Simulation summary

compound	symmetry	system	functional	remark	result	experimental value
Y3Ti5CdSi6	P31m	-	r2SCAN	-	net magnetic moment 0.36 μB per atom	-
face-centered cubic titanium	-	-	WC	-	calculated band gap 0.00 eV	Ti (hexagonal): band gap = 0 eV (a metal, no gap)
rock-salt MgSe	Fm-3m	-	GW (G0W0 from PBE)	-	calculated band gap 2.81 eV	MgSe (zincblende, F-43m): band gap = 4.0 eV
Sb2Te3	R-3m	sheet, 2 layers	CHGNet 0.3.0+D3(BJ) (machine-learned potential)	-	cleavage energy 0.38 J/m²	-
Pb2MgSeTe2	P3m1	Tl substituting for Pb (next to 6 Te), 1 in 8	MACE-MPA-0 (machine-learned potential)	-	substitution energy 0.30 eV	-
CdHgSSe	R3m	-	PET-OMat-S (machine-learned potential)	-	formation energy -0.40 eV per atom	-
RuCuAl4	R-3m	(11-20) surface, 8.2 Å film	PBE	-	density of states within about 0.2 eV of the Fermi level 0.467 states/eV per atom	-
Y3BiO4Se2	Amm2	-	PBEsol	-	bulk modulus 88 GPa	-
carborundum	P-6m2	free-standing 2D crystal, thickness of 4 layers	LAK	doubtful	electron affinity 3.18 eV	SiC (6H, P63mc): electron affinity = 3.45 eV
HfSnS4	P3m1	P substituting for S (site 1 of 4), 1 in 16	PBE+D3(BJ)	doubtful	net spin moment of the cell 0.225 μB; largest spin moment on one atom 0.036 μB	-
SnSb2Se2Te2	R3m	free-standing 2D crystal, layer number N = 1	LDA	doubtful	ionization potential 4.88 eV	-
Ga3AlP2As2	R3m	neutral As-on-P antisite (site 2 of 2), 32-atom cell	revPBE	-	calculated widest gap near the Fermi level 0.877 eV; calculated gap between filled and empty levels 0.877 eV	-
Ag2NiSn	P4/nmm	(100) slab, d_slab = 8.4 Å	PBEsol	-	mean distance to the nearest neighbour 2.631 Å; distance between the film's outermost nuclei 6.739 Å; shortest distance between two atoms 2.505 Å	-
Ga6P3AsSb2	Pm	point defect Si(P) (site 2 of 3), 1-in-6 replacement	PBEsol	-	calculated gap between filled and empty levels 0.000 eV	-
Hf2TiWSi8	C222	point defect C(i)^{0}, 24-atom cell, μi = μi(pure element)	LDA	doubtful: it includes the strain energy of another functional's geometry	formation energy 2.21 eV	-
Zn2GeSiN4	P21	-	PBEsol	-	volume 10.8 Å³ per atom	-
wurtzite-derived magnesium germanium nitride	-	(010) slab, d_slab = 13.3 Å	PBEsol	-	electron affinity 3.30 eV	-
Ge4S2TeSe	Cm	-	GLLB-SC	-	hole mass (harmonic mean over directions) 1.274 m_e	-
PtHgSn	F-43m	(110) surface, 4.5 Å film	PBEsol	-	density of states within about 0.2 eV of the Fermi level 0.646 states/eV per atom	-
Cu2HgBr4	I-42m	point defect Cd(Hg), 1-in-5 replacement	r2SCAN	-	calculated gap between filled and empty levels 0.413 eV	-
Al3NP2	C222	point defect Si(N), 1-in-4 replacement	r2SCAN	doubtful: it includes the strain energy of another functional's geometry	substitution energy 3.50 eV	-
MoB	I41/amd	(110) surface, 5.5 Å film	PET-MAD-S 1.6 (machine-learned potential)	-	surface energy 2.84 J/m²	-
In2TeSe	Cm	-	PBE+D3(BJ)	-	lattice constant a 17.31 Å; lattice constant b 4.186 Å; lattice constant c 12.84 Å; density 5.590 g/cm³; mean distance to the nearest neighbour 2.726 Å; β of the conventional cell 123.3 °	-
bismuth oxytelluride	I4/mmm	(101) slab, d_slab = 7.6 Å	r2SCAN	-	mean distance to the nearest neighbour 2.343 Å; distance between the film's outermost nuclei 5.894 Å; shortest distance between two atoms 2.138 Å	-